Calculated properties

tetragonal ZrNbPt$_{12}$Sb$_{2}$ in I4/mmm | rev-vdW-DF2 | D(E) averaged from about 0.4 eV below to about 0.4 eV above E$_{F}$ 0.638 states/eV per atom
tetragonal La$_{5}$Cd$_{2}$Sn in I4/mcm, -2.4% (001) biaxial strain | DFT (PBEsol) | D(E) averaged from about 0.4 eV below to about 0.4 eV above E$_{F}$ 1.318 states/eV per atom | energy relative to the unstrained structure 7.117 meV per atom | average of the two in-plane principal stresses (tension taken as positive) -1.557 GPa
orthorhombic Rh$_{5}$NiAl$_{6}$ in Cmmm | hybrid DFT (HSE06) | D(E) averaged from about 0.4 eV below to about 0.4 eV above E$_{F}$ 0.274 states/eV per atom
tetragonal MnNi$_{2}$As in P4/mmm, -0.8% (001) biaxial strain | MS-B86bl | D(E) averaged from about 0.4 eV below to about 0.4 eV above E$_{F}$ 0.517 states/eV per atom | spin polarisation of the electronic states near the Fermi level -6.14 % | largest local magnetic moment (spin contribution) 3.260 Bohr magnetons